DFT results

Within DFT-r2SCAN, the orthorhombic Nd11Cu4In9 (100) surface in Cmmm, orthorhombic is found to have an E_vac − EF of 3.51 eV. Within r²SCAN+rVV10, the trigonal PtAgBi2 (10-10) surface in P-3m1, trigonal is found to have an E_vac − EF of 4.25 eV. the tetragonal MoPd8 (411) surface in I4/mmm, tetragonal was studied in DFT-r2SCAN, where its E_vac − EF equals 4.84 eV. the A15 Ti3Au (321) surface was studied in DFT-r2SCAN, where its E_vac − EF equals 3.63 eV. The (10-12) surface of ScPd2B in P6222 was studied in DFT-r2SCAN, where its E_vac − EF equals 3.94 eV. Within DFT-r2SCAN, the orthorhombic Ti2Ge3 (110) surface in Cmce, orthorhombic is found to have an E_vac − EF of 4.50 eV. the tetragonal FeIr4 (120) surface in I4/m, tetragonal was studied in DFT-r2SCAN, where its E_vac − EF equals 4.94 eV. The (001) surface of FeCo3Ge in Cmcm was studied in DFT-r2SCAN, where its E_vac − EF equals 4.69 eV. Within DFT-r2SCAN, the cubic Co2GaSn (331) surface in Fm-3m, cubic is found to have an E_vac − EF of 4.46 eV. the monoclinic ReN2 (12-1) surface in P21/c, monoclinic was studied in DFT-r2SCAN, where its E_vac − EF equals 5.08 eV. Within DFT-PBEsol, the (110) surface of Ti4As3 in I-43d is found to have an E_vac − EF of 3.30 eV. Within DFT-r2SCAN, the tetragonal ZrNi2Al5 (116) surface in I4/mmm, tetragonal (no spin) is found to have an E_vac − EF of 4.22 eV.